| Compound | Symmetry | Theory | Near-Fermi-level density of states (DOS, window half-width ≈ 0.2 eV) [states/eV per atom] |
|---|---|---|---|
| Sn4PdAu2 | R-3m, rhombohedral | optB88-vdW | 0.431 |